First-principles data

HSE06 predicts that a (10-10)-oriented Au2GaMg surface (space group P6_3/mmc) (3.8 Å film) (remark: doubtful) has a density of states within about 0.2 eV of the Fermi level of 0.295 states/eV per atom.
BEEF-vdW predicts that Co4NiPd (space group P-6m2) has a density of states within about 0.2 eV of the Fermi level of 0.790 states/eV per atom, a spin polarisation near the Fermi level of -62.65 % and a largest spin moment on one atom of 1.748 μB.